Simulation summary

Crystal  Symmetry  System  Theory  Remark  Result
the reaction H2O* + Br* → HBr* + OH* on Si-terminated tetragonal MoSi2(112)  -  -  rev-vdW-DF2  this method missed its lab check; a lower minimum lies just before the saddle; the top lies below the separated reactants or products  activation energy relative to the separately adsorbed reactants 0.25 eV
clean RuAl(110) surface  -  Mg atom (bonded to 4 C, and to 2 Ru of the surface) of intact adsorbed MgCp2, surface concentration Γ = 1.00 nm⁻²  RPBE ΔSCF on r2SCAN+rVV10 geometries  not checked against measurements; partly dissociated, with a bond stretched by over 18%; at best metastable, as a reacted form is lower  core-level Mg 2p3/2 binding-energy shift (relative to Mg bonded to 10 C in gaseous MgCp2, after adding the adsorbate-free surface's work function) -1.75 eV
beta-Si3N4  P63/m  Ca on Si's site  r2SCAN  this charge state isn't settled  closest calcium–nitrogen distance, charge state +1 2.26 Å; calcium displacement from the lattice site in the +1 charge state 2.26 Å
rutile-structured TiO2 with 2 lutetium substituted for titanium and 1 missing oxygen atom per 12 formula units  -  zero-stress geometry in Pm, lowest-energy atomic arrangement found, directions of the perfect rutile cell, taking a ≤ b  PBEsol  the same calculation in PBEsol on the r2SCAN+rVV10 structure missed its lab check; the rutile cell can't hold a distortion that may lower it  optical relative permittivity parallel to a 5.87; relative permittivity at optical frequencies for E ∥ b 5.87; c-axis electronic dielectric constant 6.52
O-vacancy defect near the interface of an amorphous HfO2 film on amorphous In2O3  -  0.0 Å into the amorphous HfO2 from interface 1, total charge 0, reaction: the O vacancy + H2 → 2 H on its cations  r2SCAN  one path at one site in one model; may include a change elsewhere in the stack; only H's modes are counted; not checked against measurements  ZPE(TS) − ZPE(initial state), H isotope -0.198 eV; ΔZPE of the forward barrier for D -0.140 eV; ΔZPE of the reverse barrier with hydrogen -0.125 eV; ZPE(transition state) − ZPE(final state) for deuterium -0.088 eV; zero-point energy of the products minus that of the reactants, with hydrogen -0.074 eV; ZPE correction to the reaction energy (D) -0.052 eV
amorphous SiO2 with 4.1 OH/nm²  -  MoO2Cl2 adsorbed on a full inhibitor layer of pyridine (bound by pyridine → pyridine*; 2.1 per nm²), 1.45 nm² surface unit cell, gas-phase pressure of 10 Pa  transition-state theory on ωB97M-V//r2SCAN+rVV10  not checked against measurements; one patch of a glass that a learned potential made; the slab has a lower form; with estimated vibrations  log10 of the equilibrium fractional coverage by the intact molecule at 400 °C, ignoring reactions -5.6
pseudomorphic W on Rh(100)  -  3 monolayers  r2SCAN+rVV10  -  work function (WF) 5.05 eV; d_min(first layer–Rh_sub) 2.68 Å; mean Bader charge per first-layer atom 0.40 e; layer-resolved Hirshfeld spin moment per atom of the top layer, absolute value 0.00 μ_B; top-layer ε_d relative to E_F -0.11 eV
amorphous InGaZnO4 quenched at 3 K/ps  -  13 non-hydroxyl O atoms (those within 4 Å of the defect) at interstitial H (charge +1; as a hydroxyl; nearest metals Ga at 2.5 Å, Ga at 2.6 Å, In at 2.6 Å, In at 2.7 Å and In at 2.7 Å)  r2SCAN  not checked against measurements; a learned potential made the glass; without the cell's charged background, about 0.2 eV higher per unit of positive charge  average O 1s XPS binding-energy shift (initial-state approximation, referenced to the same atoms without the defect) 0.09 eV
TiBr4* → TiBr3* + Br* on Si-terminated C54-TiSi2(111) with 17.6 Ti/nm² preadsorbed  -  lateral cell area: 1.36 nm²  RPBE//rev-vdW-DF2  the program warned about an electronic state; it may split as it lands  energy barrier for the surface reaction from the adsorbed initial state 0.01 eV
Si substituting for Sc at the Σ5 (210)[001] symmetric tilt grain boundary in L12 Al3Sc  -  0.89 solute atoms per nm²  r2SCAN + Landauer transport  this method missed its lab check on pure metals' clean boundaries; may not be converged  change in specific resistance relative to the clean grain boundary 0.31 fΩ m²; specific resistance (resistance × area) 1.84 fΩ m²; average reflection probability R 51.5 %; area-normalized Landauer conductance 0.2795 ×10¹⁵ S/m²
4H-silicon carbide  -  F_i-B_C pair, 4H polytype, charge +1, spin 1/2, on the quasi-cubic site of C, about Cs symmetry, nucleus: B with 1 F at 1.43 Å and 3 Si at 1.92 to 2.08 Å, part of the defect and with the most spin  HSE06  in a test radical the isotropic part was over 25% off the all-electron value  smallest-magnitude principal value of the ¹¹B hyperfine tensor -13.4 MHz; principal ¹¹B hyperfine coupling constant with the second-largest absolute value -16.4 MHz; largest-magnitude principal value of the ¹¹B hyperfine tensor 73.7 MHz; core-polarization contribution to the ¹¹B isotropic hyperfine coupling constant -38.0 MHz
wurtzite gallium nitride  P6_3mc  Li_Ga-F_N pair, energetically preferred configuration in each charge state  HSE06  not checked against measurements  Fermi level above E_V at which the stable charge state changes between +1 and 0, for a hydrostatic volume change of -1.5% 0.297 eV; Fermi level above E_V at which the stable charge state changes between +1 and 0, for a hydrostatic volume change of +1.5% 0.367 eV; CTL (+1/0) referenced to the valence band edge, -2% in-plane biaxial strain on (001) 0.137 eV; CTL (+1/0) referenced to the valence band edge, +2% in-plane biaxial strain on (001) 0.360 eV; CTL (+1/0) from the valence band edge at -1% strain, [100] uniaxial loading, most favourable orientation 0.267 eV; CTL (+1/0) from the valence band edge at +1% strain, [100] uniaxial loading, most favourable orientation 0.333 eV